DFT results

According to r2SCAN, Fe4Co8GaGe3 (R-3m, No. 166) has a gallium 4p occupation number per atom of 2.8, a centroid of the occupied Ga 4p PDOS (EF = 0) of -4.24 eV, a germanium 4s occupation number per atom of 1.4, a centroid of the occupied Ge 4s PDOS (EF = 0) of -10.40 eV, a germanium 4p occupation number per atom of 3.4 and a centroid of the occupied Ge 4p PDOS (EF = 0) of -4.98 eV. According to r2SCAN, ZrTi5Ru6 (Immm, No. 71) has a density of states at the Fermi energy of 0.21 per eV per atom. According to r2SCAN, Mg3Rh2In (Cmmm, No. 65) has a hyperbolic window width of 0.00 eV and an avg. Im ε_inter for λ from 800 to 2500 nm of 30. According to r²SCAN+U+rVV10, HgVSbCl6 (P312, No. 149) has a ΘCW of 26 K. According to r2SCAN, ZrMnSi2 (Immm, No. 71) has a shear elastic modulus of 111 GPa, a tensile modulus of 261 GPa, a Poisson's ratio of 0.17, a density of 5.67 g cm⁻³, an incompressibility K of 131 GPa and a universal anisotropic index of 0.13. According to r²SCAN+rVV10, K2CuCl3 (Pnma) has a VB1–VB2 splitting of 0.00 eV. According to r2SCAN, La3Pt5Al6 (Pmmn, No. 59) has a DOS(EF) (with SOC) of 0.47 per eV per atom and an E_coh with spin-orbit coupling of 5.30 eV/atom. At the r²SCAN+rVV10 level, Tl5AgI6 (C2/m, No. 12) shows a Bader volume averaged over Tl sites of 33.5 Å3, a Bader volume averaged over Ag sites of 22.3 Å3 and a Bader volume averaged over I sites of 46.4 Å3. According to r2SCAN, Fe2Rh5ZnB2 (P4/mbm, No. 127) has an EFG tensor eigenvalue Vzz for B of 0.44 ×10²¹ V/m², an asymmetry parameter η of the B EFG tensor of 0.40, an absolute value of the nuclear quadrupole coupling constant of boron of 0.434 MHz and a highest pure quadrupole resonance frequency of boron of 0.223 MHz. At the r2SCAN level, La4Ni2Ag5 (P2/m, No. 10) shows a reflectivity (450 nm) of 50 %, a reflectivity (550 nm) of 54 %, a reflectivity (633 nm) of 55 % and a reflectivity (650 nm) of 55 %. At the r2SCAN level, antiperovskite Mn3InN (Pm-3m) shows an average volume per atom of 13.8 Å^3/atom. According to r2SCAN, LaCuF6 (R-3, No. 148) has a conduction-band density-of-states effective mass of 27 m₀, an effective density of states for electrons at room temperature of 3.6e+21 cm^-3, an energy distance to the next-lowest conduction band with the same spin orientation of 0.00 eV, a hole effective mass of 46 m₀, a hole density-of-states effective mass of 29 m₀ and a NV (300 K) of 3.9e+21 cm^-3.